{"formula": "Sn-Al compound SnAl2", "sg": "P6222", "xc": "r2SCAN+SOC", "remark": "doubtful: it includes the strain energy of another functional's geometry", "energy of formation [eV/atom]": 0.29}